Simulation summary

C<sub>12</sub>H<sub>19</sub>NO<sub>6</sub> (space group P2<sub>1</sub>, no. 4) | r2SCAN+rVV10 shifted to the HSE06 gap | onset of direct absorption at 1 per μm: 5.09 eV | computed onset above band gap: 0.00 eV | onset of direct absorption at 10 per μm: 5.46 eV | direct absorption at 589 nm: 0.00 per μm | efficiency of an ideal solar cell 0.5 μm thick by direct absorption: 0.0 %